Computed values

With transition-state theory on optB88-vdW//r2SCAN+rVV10, we obtain for isopropoxodimethylaluminium adsorbed on a full inhibitor layer of (dimethylamino)trimethylsilane (bound by SiMe3(NMe2) + H* → SiC3H9* + C2H7N; 2.8 per nm²), less one molecule per cell, on amorphous SiO2 with 4.1 OH per nm² (1.45 nm² cell, gas at 10 Pa) (remark: not checked against measurements; one patch of a glass that a learned potential made; the slab has a lower form; with estimated vibrations) a log10 θ_mol,eq (fractional, non-reactive) at 250 °C of -4.4.

With transition-state theory on optB88-vdW//r2SCAN+rVV10, we obtain for W(CO)6 adsorbed on pristine W(110) (1.13 nm² supercell, gas pressure 10 Pa) (remark: not checked against measurements; the adsorbed molecule has a nearly broken bond) a log10 θ_mol,eq (fractional, non-reactive) at 250 °C of 0.0.

With transition-state theory on optB88-vdW//r2SCAN+rVV10, we obtain for H2O adsorbed on a full inhibitor layer of hexamethyldisilazane (bound by SiMe3(NHSiMe3) → Si2C6H18N* + ½ H2; 1.9 per nm²) on bare Ru(0001) (1.57 nm² cell, gas at 10 Pa) (remark: r2SCAN+rVV10 missed its lab check on layers' densities and losses) a log10 θ_mol,eq (fractional, non-reactive) at 250 °C of -8.2.

Calculations on tricarbonyl(trimethylenemethane)ruthenium adsorbed on a full inhibitor layer of (dimethylamino)trimethylsilane (bound by SiMe3(NMe2) + H* → SiC3H9* + C2H7N; 2.7 per nm²), less one molecule per cell, on a-Al2O3 with a surface OH coverage of 7.2 per nm² (1.11 nm² supercell, gas pressure 10 Pa) with transition-state theory on rev-vdW-DF2//r2SCAN+rVV10 (remark: not checked against measurements; one patch of a glass that a learned potential made; the slab has a lower form; with estimated vibrations) yield a log10 θ_mol,eq (fractional, non-reactive) at 250 °C of -8.7.

Calculations on tricarbonyl(trimethylenemethane)ruthenium adsorbed on a full inhibitor layer of 1,2,4-triazole (bound by triazole + NH2* → C2H2N3* + NH3; 3.4 per nm²), less one molecule per cell, on amorphous Si3N4 with 4.3 NH2 and 4.3 NH per nm² (1.16 nm² cell, gas at 10 Pa) with transition-state theory on HSE06-D3(BJ)//r2SCAN+rVV10 (remark: not checked against measurements; one patch of a glass that a learned potential made; the slab has a lower form; with estimated vibrations) yield a log10 θ_mol,eq (fractional, non-reactive) at 250 °C of -6.8.

With transition-state theory on HSE06-D3(BJ)//r2SCAN+rVV10, we obtain for N,N-dimethylaniline adsorbed on a-HfO2 with a surface OH coverage of 6.7 per nm² (1.19 nm² supercell, gas pressure 10 Pa) (remark: not checked against measurements; one patch of a glass that a learned potential made) a log10 θ_mol,eq (fractional, non-reactive) at 250 °C of -2.7.

Calculations on tricarbonyl(trimethylenemethane)ruthenium adsorbed on a full inhibitor layer of ethanethiol (bound by EtSH → C2H5S* + ½ H2; 5.0 per nm²), less one molecule per cell, on clean TiN(100) surface (1.78 nm² supercell, gas pressure 10 Pa) with transition-state theory on r2SCAN+rVV10 (remark: not checked against measurements; with estimated vibrations) yield a log10 θ_mol,eq (fractional, non-reactive) at 250 °C of -4.9.